Computed values

Crystal  Symmetry  Case  experiment  Functional  Remark  Result
ScSe  No. 216  -  -  DFT (LDA)  doubtful: it includes the strain energy of another functional's geometry  E_f -1.28 eV per atom
LuScSi2O7  No. 5  -  -  DFT (PBEsol)  -  θD from the mean sound velocity 542.5 K; directionally averaged hole effective mass (harmonic mean) 2.529 m0
GeSiCSn  No. 156  -  -  PET-MAD-S 1.6 (machine-learned potential)  -  mean atomic volume 18.5 Å^3/atom
CdHg2Zn2Te5  Imm2  +2.25% uniaxial strain along [100], other dimensions held  -  r2SCANh  -  computed Eg^dir 0.948 eV
GeSb2Te4  No. 160  -  -  DFT (PBE)  doubtful: it includes the strain energy of another functional's geometry  total energy with respect to the R-3m structure -111.3 meV atom⁻¹
In4SbP3  No. 215  -  -  DFT (LDA)  -  mass per unit volume 5.225 g/cm³; mean NN distance 2.573 Å; unit-cell parameter a 5.983 Å; ⟨dNN⟩ (P site, 4-fold coordination) 2.552 Å
InAlPAs  Pmm2  -  -  DFT (PBE)  -  mean atomic volume 24.8 Å^3/atom
CsLiH2O2  No. 6  on the lattice of RbLiH2O2  -  DFT (PBEsol)  -  mean NN distance 1.414 Å; ⟨dNN⟩ (Cs site, 14-fold coordination) 3.054 Å
Hf3PtS8  No. 166  -  -  PET-MAD-S 1.6 (machine-learned potential)  -  E_f -1.42 eV per atom
Ga3AlP2As2  No. 8  +1.5% uniaxial strain along [001]  -  r2SCAN+D4  -  computed Eg^dir 1.585 eV
Sr2InSbN4  No. 12  +1.5% biaxial strain in the (001) plane  -  DFT (PBE)  -  mean atomic volume 15.2 Å^3/atom
TiFeO3  Cmcm  -  TiFeO3 (ilmenite, R-3): density = 4.7 g/cm³  DFT (PBEsol)  -  mass per unit volume 5.302 g/cm³; mean NN distance 1.992 Å; unit-cell parameter a 2.852 Å; cell length b 9.318 Å; unit-cell parameter c 7.151 Å; min. NN distance for Fe 2.080 Å